YCoGe2 (yttrium cobalt germanide) in Cmcm, #63 | RPBE (remark: not checked against measurements) | ρ₀λ product along a (constant mean free path approximation) 11.7 ×10⁻¹⁶ Ω m² | (ρ₀λ)_b, constant mean free path 35.3 ×10⁻¹⁶ Ω m² | ρ₀λ product along c (constant mean free path approximation) 9.38 ×10⁻¹⁶ Ω m² | (ρ₀λ)_avg, average over transport directions, constant mean free path 13.6 ×10⁻¹⁶ Ω m²
Ta3B4 (tantalum boride) in Immm, #71 | LAK (remark: not checked against measurements) | ρ₀λ product along a (constant mean free path approximation) 8.96 ×10⁻¹⁶ Ω m² | (ρ₀λ)_b, constant mean free path 11.2 ×10⁻¹⁶ Ω m² | ρ₀λ product along c (constant mean free path approximation) 12.8 ×10⁻¹⁶ Ω m² | (ρ₀λ)_avg, average over transport directions, constant mean free path 10.8 ×10⁻¹⁶ Ω m²
monoclinic CoGe in C2/m | r²SCAN+SOC (remark: not checked against measurements) | resistivity–mean free path product ρλ, xx component along a, constant-λ approximation 33.8 ×10⁻¹⁶ Ω m² | resistivity–mean free path product ρλ, yy component along b, constant-λ approximation 6.05 ×10⁻¹⁶ Ω m² | resistivity–mean-free-path product ρλ, zz, constant-λ approximation 18.6 ×10⁻¹⁶ Ω m² | ρλ product (constant mean free path), xz 0.586 ×10⁻¹⁶ Ω m² | (ρ₀λ)_avg, average over transport directions, constant mean free path 12.1 ×10⁻¹⁶ Ω m²